Calculated properties

According to HSE06, Ta2RhAl3 (space group P63/mmc) has a density of states within about 0.4 eV of the Fermi level of 0.457 states/eV per atom.
According to r²SCAN, a (10-10)-oriented surface of La6 Ru1 Sn2 (space group P-62m, #189) (7.3 Å film) has a density of states within about 0.2 eV of the Fermi level of 1.184 states/eV per atom.
According to PET-OMat-S (machine-learned potential), a (010)-oriented surface of Cu2 Mg1 O3 (space group Pmmn, #59) (9.3 Å film) has a surface energy of 1.28 J/m².
At the r²SCAN level, Al substituting for Zn in CdZn2O3 (space group I-4m2) (1 in 10) shows a lattice constant a of 3.297 Å, a lattice constant c of 14.41 Å, a mean distance from the doped site to its 4 nearest neighbours of 1.790 Å and a change in volume per atom of -0.585 %.
According to HSE06, a (100)-oriented surface of Ca1 K2 S4 Sn2 (space group C2/m, #12) (19.5 Å film) has an electron affinity of 2.68 eV.
According to SevenNet-l3i5 (machine-learned potential), In1 Ni2 Sn3 (space group Pn-3m, #224) has a volume of 20.5 Å³ per atom.
According to PBEsol, Ag2 La2 O5 (space group C2/m, #12) has an energy of formation of -1.97 eV per atom.
According to LDA, Co1 Mg1 (space group Fd-3m, #227) (remark: doubtful: it includes the strain energy of another functional's geometry) has an energy of formation of -0.04 eV per atom.